DFT results

* ZnxCd1−xTe (x = 0.3125)/Zn0.25Cd0.25Mg0.5Te heterojunction (substrate: Zn0.375Cd0.625Te(001)): HSE06+SOC electron barrier from the first layer into the second 0.441 eV, hole barrier from the first layer into the second 0.359 eV, calculated first layer's gap 1.40 eV, calculated second layer's gap 2.20 eV
* rhombohedral HgIn(11-20) grown on cubic BAs(110): r2SCAN+rVV10 (remark: this method failed a lab check: work of separation) work of separation 1.18 J/m²
* trigonal Sb2Te(0001) contact on monoclinic HgCdO2(010): r2SCAN+rVV10 with HSE06 band edges (remark: this method failed a lab check: a barrier's change between two metals on one substrate) electron barrier 0.138 eV, hole barrier 1.71 eV
* HfTi3Fe4Sb4 (#215): DFT (r2SCAN) shear modulus 67 GPa, Young's modulus 167 GPa
* cubic NiAl(111) contact on rhombohedral InF3(0001): r2SCAN+rVV10 with HSE06 band edges (remark: this method failed a lab check: a barrier's change between two metals on one substrate) electron barrier 0.169 eV, hole barrier 6.27 eV
* Ca2CdZnZr2Ti2O12 (P42): MS2 density 5.21 g/cm³
* In0.625Al0.1875Ga0.1875As/InP heterojunction (substrate: InP(001)): HSE06+SOC electron barrier from the first layer into the second 0.169 eV, hole barrier from the first layer into the second 0.359 eV, calculated first layer's gap 0.856 eV, calculated second layer's gap 1.38 eV
* monoclinic ScAl3N4(010) [wurtzite (11-20)]/4H SiC(11-20) heterojunction: r2SCAN+rVV10 with HSE06 band edges valence offset (film less substrate) -1.91 eV, conduction offset (film less substrate) -0.0120 eV
* cubic CoAl(110) grown on trigonal Li2ZrF6(10-10): r2SCAN+rVV10 (remark: this method failed a lab check: work of separation) work of separation 0.296 J/m²
* monolayer GeSe in contact with HfN(100): r2SCAN+rVV10 with HSE06 band edges (remark: the sheet didn't stay whole; this method failed a lab check: a barrier's change between two contacts, against spectra) electron barrier 0.414 eV, hole barrier 1.46 eV
* tetragonal CuGaSe2(110)/tetragonal ZnGeAs2(110) heterojunction: r2SCAN+rVV10 with HSE06 band edges valence offset (film less substrate) -0.437 eV, conduction offset (film less substrate) -0.0947 eV
* Cr3Si on GaP(110): r2SCAN with HSE06 band edges (remark: this method failed a lab check: a barrier's change between two contacts on one III–V crystal; this method failed a lab check: a barrier's change between two nitrides or other such compounds on Si or Ge) electron barrier 1.14 eV, hole barrier 1.10 eV